Calculated properties

r2SCAN+rVV10 gives As2Au2Hg (space group Cmcm) a magnetic moment of 0.00 μB per atom.
rev-vdW-DF2 gives BrIPb (space group Aem2) a magnetic moment of 0.00 μB per atom.
DFT (r2SCAN) gives BRu3 (space group P-6m2) a magnetic moment of 0.00 μB per atom.
DFT (r2SCAN) predicts that SnGe2S3 (space group P3m1) has a magnetic moment of 0.00 μB per atom.
DFT (r2SCAN) gives HgZn(SCN)4 (space group I-4) a magnetic moment of 0.00 μB per atom.
r2SCAN+rVV10 gives Cu2TaTi2 (space group I4/mmm) a magnetic moment of 0.00 μB per atom.
DFT (r2SCAN) gives AsNa3S4 (space group Cmc21) a magnetic moment of 0.00 μB per atom.
DFT (r2SCAN) predicts that AlBNa2S4 (space group I-42m) has a magnetic moment of 0.00 μB per atom.
r2SCAN+U predicts that CrF6Mg (space group R-3) has a magnetic moment of 0.25 μB per atom.
DFT (r2SCAN) predicts that YSe2 (space group P4/nmm) has a magnetic moment of 0.00 μB per atom.
r2SCAN+rVV10 predicts that BF3Hg2O (space group Cm) has a magnetic moment of 0.00 μB per atom.
DFT (r2SCAN) predicts that AlHgIn3Mg5 (space group P4mm) has a magnetic moment of 0.00 μB per atom.
DFT (r2SCAN) gives Cl13Na7Zn3 (space group P63) a magnetic moment of 0.00 μB per atom.
DFT (r2SCAN) gives AsNbS (space group Immm) (remark: the magnetic order is undecided) a magnetic moment of 0.12 μB per atom.
DFT (r2SCAN) gives AlSnF5 (space group P21) a magnetic moment of 0.00 μB per atom.
DFT (r2SCAN) predicts that LuS2Zr (space group R-3m) has a magnetic moment of 0.00 μB per atom.
DFT (r2SCAN) gives As2Ir2K (space group I4/mmm) a magnetic moment of 0.00 μB per atom.
r2SCAN+rVV10 predicts that CuGaHf2Sb2 (space group P-4m2) has a magnetic moment of 0.00 μB per atom.
DFT (r2SCAN) gives BiLaSe (space group P4/nmm) a magnetic moment of 0.00 μB per atom.
DFT (r2SCAN) gives Li2SnAs2 (space group I-42d) a magnetic moment of 0.00 μB per atom.
DFT-PBE gives Pb2Rh (space group I4/mmm) a magnetic moment of 0.00 μB per atom.
r2SCAN+rVV10 predicts that Pb2S4Zr (space group I4/mmm) has a magnetic moment of 0.00 μB per atom.
r2SCAN+rVV10 predicts that Hf2Sc3Se6 (space group C2/m) has a magnetic moment of 0.00 μB per atom.
rev-vdW-DF2 gives ClGeH3 (space group Cmc21) a magnetic moment of 0.00 μB per atom.